Computed values

When the (010) facet of Au2O3 (space group Fdd2, No. 43) (slab thickness = 13.0 Å) is calculated with GGA-PBEsol, the ionization potential (IP) is 6.2 eV. We ran MS2 on the (001) facet of diamond-cubic Ge (9.9-Å-thick slab passivated with hydrogen) and found that its ionization potential (IP) is 4.9 eV. We ran WC on the (110) surface of chalcopyrite ZnSnAs2 (space group I-42d) (6.2 Å film) and found that its ionization potential (IP) is 4.9 eV. We ran PBE+D3(BJ) on the (10-10) facet of LiGaS2 (space group P-3m1, No. 164) (slab thickness = 18.3 Å) and found that its ionization potential (IP) is 6.3 eV. We ran LDA on the (10-10) facet of wurtzite InP (slab thickness = 14.3 Å) and found that its ionization potential (IP) is 5.3 eV. Measurements on InP (F-43m) find an ionisation energy of 5.7 eV (photoemission threshold). We ran GGA-PBE on the (11-20) surface of Sc2O3 (space group R-3) (10.7 Å film) and found that its ionization potential (IP) is 6.3 eV. We ran GGA-PBE on the (11-20) facet of Cd4SeTe3 (space group R3m, No. 160) (slab thickness = 11.5 Å) and found that its ionization potential (IP) is 5.4 eV. We ran LDA on a 2D sheet of MgZnCl4 (space group C2/m, No. 12) (1L) and found that its ionization potential (IP) is 8.1 eV. When a 2D sheet of BAs (space group P63/mmc, No. 194) (3-layer stack) is calculated with HSE, the ionization potential (IP) is 5.2 eV. We ran LDA on the (11-20) facet of GaAlP2 (space group P3m1, No. 156) (slab thickness = 5.7 Å) and found that its ionization potential (IP) is 5.9 eV. When the (110) facet of rock-salt CdSe (slab thickness = 4.0 Å) is calculated with LDA, the ionization potential (IP) is 5.3 eV. In the lab, CdSe (phase not stated) shows an ionisation energy of 6.62 eV (single crystal, (110) face, 1x1 surface). When the (11-20) facet of InYAl2N4 (space group P3m1, No. 156) (slab thickness = 8.5 Å) is calculated with PBE0@PBE, the ionization potential (IP) is 5.5 eV. When the (100) facet of MgGeO3 (space group C2/m, No. 12) (slab thickness = 12.4 Å) is calculated with revPBE, the ionization potential (IP) is 7.6 eV. We ran PBE+D3 on the (11-20) surface of GaAlPSb (space group R3m) (6.2 Å film) and found that its ionization potential (IP) is 5.1 eV. When the (11-20) facet of CdZnSe2 (space group P3m1, No. 156) (slab thickness = 8.1 Å) is calculated with LDA, the ionization potential (IP) is 6.0 eV. When the (010) facet of LaTaO4 (space group C2/c, No. 15) (slab thickness = 11.4 Å) is calculated with GGA-PBEsol, the ionization potential (IP) is 6.9 eV.